DFT results

compound & case & functional & remark & result \\
\hline
Ru(0001) slab with an ordered (2×2) overlayer of O adatoms in threefold hcp positions (¼ monolayer) & N atom (in C6H18N3Sn; bonded to 2 C and Sn; N-C 1.45 Å, N-Sn 2.06 Å) of reacted Sn(NMe2)4 (split into C6H18N3Sn (on Ru) and C2H6N (on Ru)), coverage 0.99 × 10¹⁴ cm⁻² & RPBE ΔSCF on r2SCAN+rVV10 geometries & not checked against measurements; other products may be lower & ΔBE(N 1s) relative to N bound to 2 C and Sn in TDMASn vapor after adding the pre-adsorption work function φ -0.67 eV \\
α-cristobalite SiO2(101) with 4.9 single silanols per nm² & N atom (in C10H25HfN2O; bonded to 2 C and Hf; one of 2 alike) of the adsorbed product of the step O-Hf(NEtMe)3* + tBuOH → O-Hf(NEtMe)2(OtBu)* + HNEtMe (earlier: Hf(NEtMe)4 binds at O-H and loses NEtMe as HNEtMe), coverage 0.61 per nm² & HSE06 ΔSCF on r2SCAN+rVV10 geometries & not checked against measurements; the product may have lower forms & ΔBE(N 1s) relative to N bonded to 2 C and 1 Hf in Hf(NEtMe)4(g) -0.14 eV \\
β-Si3N4(0001) with 6.0 NH2 and 6.0 NH per nm² & N atom (in C6H23HfN6Ti; bonded to 2 C and Ti; one of 3 alike) of the adsorbed product of the step Hf-N-H* + Ti(NMe2)4 → Hf-N-Ti(NMe2)3* + HNMe2 (earlier: HfCl4 binds at N-H and loses Cl as HCl, then NH3 replaces the grafted group's Cl with NH2, releasing HCl (three times)), coverage 0.67 per nm² & r2SCAN ΔSCF on r2SCAN+rVV10 geometries & not checked against measurements; the product may have lower forms & N 1s binding energy shift relative to N bonded to 2 C and Ti in gas-phase TDMAT -1.85 eV; initial-state part of the N 1s shift (relative to N bonded to 2 C and Ti in gaseous Ti(NMe2)4) -1.06 eV; final-state (screening) part of the N 1s shift (relative to N bonded to 2 C and Ti in gaseous Ti(NMe2)4) -0.79 eV \\
OH-terminated amorphous HfO$_{2}$ (6.7 OH nm⁻²) & N atom (bonded to 2 C and Hf, and to Hf of the surface) of intact adsorbed HfCp(NMe2)3, coverage 0.84 × 10¹⁴ cm⁻² & PBEsol ΔSCF on r2SCAN+rVV10 geometries & not checked against measurements; one small patch, and a learned potential made the glass; at best metastable, as a reacted form is lower; a bond of the surface opens & XPS N 1s chemical shift referenced to N bonded to 2 C and one Hf in gaseous tris(dimethylamido)cyclopentadienylhafnium -0.32 eV \\